BaErAgS$_3$ (C2/m, #12); r²SCAN; stiffness coefficient c$_{46}$ -2.1 GPa
Zr$_4$SnC$_2$Bi (P$\bar{6}$m2, #187); r²SCAN; ω$_p$ 5.08 eV; root mean square (RMS) electron velocity on the Fermi surface 6.46 ×10⁵ m/s; electrical resistivity times electron MFP 12.8 ×10⁻¹⁶ Ω m²; ω$_p$,min 2.41 eV; maximum Drude plasma frequency 5.98 eV; figure of merit ρλ along the optimal transport axis 9.36 ×10⁻¹⁶ Ω m²
Pd8PtZn2 (C2/m); r²SCAN; Fermi-level DOS including spin-orbit effects 1.07 per eV per atom
Li$_3$Co$_3$FeO$_8$ (C2/m, #12); r²SCAN+U; Bader volume averaged over Li sites 2.9 Å³; Bader volume averaged over Co sites 7.0 Å³; Bader volume averaged over Fe sites 6.6 Å³; Bader volume averaged over O sites 11.5 Å³
Sr$_4$Ca$_2$Bi$_5$ (Ibam, #72); r²SCAN+rVV10; cell volume per atom 34.6 Å³/atom
UCr4C4 (I4/m); r²SCAN; E$_{form}$ -0.14 eV atom⁻¹
Fe$_3$Sn$_2$ (Pnma, #62); r²SCAN with spin–orbit coupling; magnetic anisotropy constant K 0.80 MJ/m³; magnetocrystalline anisotropy (MCA) 0.14 meV per magnetic atom; μ₀H_K 1.9 T; magnetic hardness parameter √(K/(μ₀M_s²)) 0.93; upper bound on (BH)_max 232 kJ/m³; spin magnetization 1.08 T; vs expt.: Fe3Sn2 (monoclinic): saturation moment per atom 1.29 μB
GdScS$_2$I$_2$ (Pmm2, #25); r²SCAN+rVV10 shifted to the HSE06 gap; energy at which direct absorption first reaches 1 per micrometre 3.15 eV; theoretical onset–gap separation (E$_{onset}$ − E$_{gap}$) 0.24 eV; energy at which direct absorption first reaches 10 per micrometre 3.49 eV; direct optical absorption coefficient α at λ = 589 nm 0.00 per μm; photovoltaic efficiency limit of a 0.5 μm film from direct optical transitions 3.0 %